Calculated properties

Q: What does WC give for AuIrSc₄ (space group P4/mmm, no. 123) (remark: doubtful: a missing or small moment may come from starting with too little spin, or none)?
A: The magnetic moment is 0.00 μB/atom.

Task: estimate the r2SCAN-L result for CoMoPt₂ (space group Cmcm, no. 63).
Answer: magnetic moment 0.41 μB/atom

Task: estimate the PBEsol result for FeInPt₂ (space group P4/mmm, no. 123) (remark: not the ground state).
Answer: magnetic moment 0.83 μB/atom

Q: What does PBEsol give for MnPtNi4 (space group Cmmm) (+0.75% uniaxial strain along [100])?
A: The magnetic moment is 1.01 μB/atom.

Task: estimate the r2SCAN result for Na2AuCoO4 (space group Cm) (+1.5% biaxial strain in the (100) plane).
Answer: magnetic moment 0.00 μB/atom

Task: estimate the PBEsol result for Co8N (space group Fm-3m) (+1.5% shear strain between [001] and [110]).
Answer: magnetic moment 1.22 μB/atom

Q: What does optB86b-vdW give for AuFe₂Rh (space group C2/m, no. 12)?
A: The magnetic moment is 1.67 μB/atom.

Q: What does PBEsol+SOC give for CoRh₇ (space group Fm-3m, no. 225) (remark: not the ground state)?
A: The magnetic moment is 0.42 μB/atom.